Calculated properties

Formula  Method  Remark  hop frequency per pathway along the bottom of the step at 25 °C [s⁻¹]  hop frequency per pathway along the bottom of the step at 100 °C [s⁻¹]  hop frequency per pathway along the bottom of the step at 250 °C [s⁻¹]  hop frequency per pathway along the bottom of the step at 400 °C [s⁻¹]
lone Mn adatom at a step of Cu(100) whose edge runs along a close-packed row  transition-state theory on r2SCAN+rVV10  this method missed its lab check on barriers  4.3e+07  4.1e+08  5.3e+09  2.2e+10